DFT results

Formula, Symmetry, System, Theory, Remark, Result
free pair of neutral vanadium and barium atoms, -, "state: lowest found, energy reference: free atoms", scalar-relativistic CCSD(T), "not checked against measurements; less sure, as one determinant describes the pair poorly", interaction energy (2.4 Å apart) 0.152 eV
zinc-blende aluminum arsenide, F-43m, "interstitial Zn atom (Zn_i), in the q = +2 charge state", r2SCAN + T-matrix, not checked against measurements; the defect's scattering is probably a little low; a weak resonance can come from the cell's size, resonant phonon-scattering frequency 2.2 THz
polar o-phase of ZrO2 (Pca2₁), -, "(101) film with ε_xx = ε_yy = 0% in the film plane, monodomain, index 1 for the long axis, index 3 for the polarization direction relative to fluorite", DFT (LDA), not checked against measurements, piezoelectric constant e33 -1.78 C/m²; piezoelectric constant e31 -1.21 C/m²; piezoelectric constant e32 -1.72 C/m²; piezoelectric constant e15 -0.19 C/m²; piezoelectric constant e24 0.77 C/m²
"TiO2 (anatase, 8 f.u.) with Ti partially replaced by 2 In and 2 Sb", -, "stress-free, lowest-energy arrangement identified", DFT (LDA), the same calculation in r2SCAN+rVV10 missed its lab check; these methods wrongly put other TiO2 phases below rutile, energy relative to the rutile phase 102.2 meV per formula unit